Calculations on the etch step H(g) → H (on the site's own Si), with the surface's Ge-Si parted (the first reaction of H• near the Si-Ge dimer bond of (*Ge)2(*GeH)SiH) on Si0.5Ge0.5(100)-(2×1), with one H on each dimer atom (at a site where one Si atom starts bonded to H at 1.49, Ge at 2.38, Ge at 2.39, Ge at 2.44 Å, 1.22 nm² cell) with r²SCAN+rVV10 (remark: one random arrangement of the alloy) yield a zero-point vibrational energy correction to the reaction energy, separated reactants to product of 0.20 eV.
Calculations on an N atom (in C4H13N2Si; bonded to 2 C and Si, and to Si of the surface) of reacted SiH(NMe2)3 (split into C4H13N2Si (on Si) and C2H6N (on Si)) on clean Si(100)-p(2×2) surface with asymmetric dimers (coverage 0.85 per nm²) with HSE06 ΔSCF on r²SCAN+rVV10 geometries (remark: its lab check passed, but had no case like this; other products may be lower) yield a BE(N 1s) relative to E_vac of the surface prior to adsorption (single-line experimental calibration) of 405.29 eV.
Calculations on a pair made of oxygen incorporated on the carbon sublattice and a carbon vacancy in 4H-SiC in No. 186 (4H polytype, charge +1, spin 1/2, on the hexagonal site of C and the quasi-cubic site of C, about Cs symmetry, nucleus: C with 4 Si at 1.87 to 2.03 Å, 3.42 Å from the atom with the most spin, mean of 2 alike) with r²SCAN on HSE06 geometries (remark: in a test radical the isotropic part was over 25% off the all-electron value) yield an isotropic ¹³C hyperfine coupling constant of 39.0 MHz and an axial component b of the carbon-13 hyperfine tensor (A∥ = a + 2b) of 5.23 MHz.
Calculations on the gas-phase ion-pair formation e⁻ + MoCpCl → MoCl⁺ + Cp⁻ + e⁻ with B2GP-PLYP-D3(BJ)//ωB97X-D3(BJ) (remark: not checked against measurements) yield a minimum energy thermochemically required for the reaction at 0 K of 10.33 eV.